bare Mo(110) slab, reaction MoO2Cl2 → MoO2Cl2* (between the inhibitors) at a full inhibitor layer of trimethoxy(propyl)silane (bound by Si(nPr)(OMe)3 → SiC5H13O2* + CH2O* + ½ H2; 2.0 per nm²), 1.54 nm² cell, gas at 10 Pa / transition-state theory on r2SCAN+rVV10 (remark: not checked against measurements; from a constrained structure, not a true saddle; the top may be a constrained point on the way into the layer; with estimated vibrations) / base-10 logarithm of the reverse rate coefficient in s⁻¹ at 400 °C -9.4 / log10 of the reaction probability at 400 °C 0.0
H interstitial in amorphous Ga-Zn-O (Ga:Zn = 1:5), 150-atom sample no. 6 / HSE06 (relaxed in HSE06) + transition-state theory with r2SCAN prefactors (remark: a learned potential made the glass; the activation energy is too high, to judge by measurements) / lg(D / cm² s⁻¹) at 100 °C for q = +1 -20.3 / lg(D / cm² s⁻¹) at 200 °C for q = +1 -16.4 / lg(D / cm² s⁻¹) at 300 °C for q = +1 -13.8 / lg(D / cm² s⁻¹) at 400 °C for q = +1 -12.0
CH3 adsorbed on Si-terminated IrSi(011) (axes b < a < c) / detailed balance with unit sticking on RPBE//rev-vdW-DF2 (remark: the same calculation in rev-vdW-DF2 missed its lab check on binding energies) / base-10 logarithm of the desorption rate constant in s⁻¹ at 200 °C -7.1 / base-10 logarithm of the desorption rate constant in s⁻¹ at 300 °C -3.1 / base-10 logarithm of the desorption rate constant in s⁻¹ at 400 °C -0.3
tungsten on the gallium site with added fluorine near the interface of a-Al2O3 on a-InGaZnO4, 0.5 Å into the amorphous InGaZnO4 from interface 1 / TASK (remark: one site in one model; one charge is only metastable; the glass itself may hold the carrier; includes a wider rearrangement of the stack; the same calculation in HSE06 missed its lab check) / trap energy ET − EV for the +2/+1 transition, with respect to the a-InGaZnO4 valence band 2.72 eV
CsCl-type YTl in Pm-3m, cubic / RPBE / lattice parameter along the a axis 3.848 angstrom [experiment: a = 3.751 Å (CsCl type, 298 K)]
reaction ZrHF3(g) + e⁻ → ZrF3⁻(g) + H(g) / B2GP-PLYP-D3(BJ)//ωB97X-D3(BJ) (remark: not checked against measurements) / reaction threshold energy from thermochemistry at 0 K 2.04 eV
self-diffusion in the rhodium crystal lattice / PBEsol (remark: the same calculation in r2SCAN missed its lab check) / formation energy of a Rh vacancy, E_f^vac 2.05 eV / SIA formation energy of Rh 7.09 eV
non-crystalline Ga-Zn oxide of metal composition Ga:Zn = 5:1, Zn atom (bonded to 4 O; 2.84 Å from the defect) at interstitial H (charge +1; as a hydroxyl; nearest metals Zn at 2.4 Å, Ga at 2.6 Å, Ga at 2.6 Å, Zn at 2.8 Å and Zn at 2.8 Å) / r2SCAN (remark: not checked against measurements; a learned potential made the glass; without the cell's charged background, about 0.2 eV higher per unit of positive charge; with the core hole its sign may differ) / Zn 1s binding energy shift in the initial-state approximation, relative to the Zn mean in the pristine film -0.28 eV / Zn 1s binding energy shift in the initial-state approximation, relative to the same atom without the defect 0.21 eV
Ru(0001) (clean surface), surface Ru atom (bonded to 9 Ru, and to Cl and Al of the adsorbate; level with the adsorbate-free surface's top heavy atom) beside reacted AlCl3 (split into AlCl2 (on Ru) and Cl (on Ru)), coverage 0.99 per nm² / r2SCAN ΔSCF on r2SCAN+rVV10 geometries (remark: its lab check passed, but had no case like this; other products may be lower) / Ru 3d5/2 XPS peak position on a Fermi-referenced binding-energy scale calibrated with one measured line 279.79 eV / ruthenium 3d5/2 core-electron binding energy shift (ΔCEBE) from the same level in the substrate -0.20 eV / initial-state component of the Ru 3d5/2 binding energy shift with respect to the substrate line -0.16 eV / core-hole screening contribution to the Ru 3d5/2 BE shift relative to the substrate signal -0.04 eV
gas-phase reaction Ru(tmm)(CO)2 + Si(OOH)(OSiH3)3 → RuH(OOSi(OSiH3)3)(tmm)(CO)2, second reactant: a molecular model of a hydroperoxide; surface modeled: silica; tmm: trimethylenemethane / ωB97X-D3(BJ) (remark: the pair has a much lower bound form, so the molecule may stay on the site instead; a species has a lower, rearranged form) / ΔS_rxn at 298 K and 1 bar -221.1 J/(mol K) / zero-point energy difference (products minus reactants) -2.8 kJ/mol
*N2H4 → *NH2NH + *H over W(110) / harmonic transition-state theory on optB88-vdW//rev-vdW-DF2 (remark: the same calculation in rev-vdW-DF2 missed its lab check on barriers) / log10 of the forward rate constant in s⁻¹ at 200 °C 8.4 / log10 of the forward rate constant in s⁻¹ at 300 °C 9.3 / log10 of the forward rate constant in s⁻¹ at 400 °C 9.9 / log10 kb (s⁻¹ per site, unit coverages) at 300 °C -2.8 / log10 of the reaction probability per gas-surface collision at 300 °C 0.0
an N vacancy in a stack of amorphous HfO2 between TaN(001) electrodes, in the electrode's outer plane at interface 1, at a site bonded to 1 Hf + 5 Ta, 8.0×10¹³ per cm² / HSE06 (remark: one site in one model; only its sign was checked against measurements) / ΔSBH for electrons (positive = increase in effective work function) -0.19 eV
reaction Rh(acac)(CO)2(g) + 1/2 [AlCl3]2(g) + 2 H2(g) → RhAl(s) + CH3CCC(CH3)O(g) + 2 CO(g) + 3 HCl(g) + H2O(g), acac: acetylacetonate / ωB97M-V with measured sublimation enthalpies and rev-vdW-DF2's formation energy of the solid (remark: this method missed its lab check) / reaction enthalpy at 298 K 3.58 eV
Lu-doped wurtzite Al0.83Sc0.17N with Lu on 16.7% of cation sites, stress-free, one quasi-random Al32Sc8Lu8N48 cell / r2SCAN+rVV10 (remark: not checked against measurements) / unit-cell edge length a 3.288 angstrom / unit-cell parameter c 5.054 angstrom
the gas-phase dissociative electron attachment e⁻ + MeCN → CMe⁻ + N, parent molecule: acetonitrile / PBE0-D3(BJ)//ωB97X-D3(BJ) (remark: not checked against measurements) / reaction threshold energy from thermochemistry at 0 K 8.59 eV
reaction W((CH3)3CN)(N(CH3)2)* → W(N(CH3)2)* + (CH3)3CN* on Si-terminated tetragonal WSi2(112) / harmonic transition-state theory on rev-vdW-DF2 (remark: this method missed its lab check on barriers) / log10 of the forward rate constant in s⁻¹ at 200 °C -4.6 / log10 of the forward rate constant in s⁻¹ at 300 °C -1.7 / log10 of the forward rate constant in s⁻¹ at 400 °C 0.4 / log10 kb (s⁻¹ per site, unit coverages) at 300 °C -0.4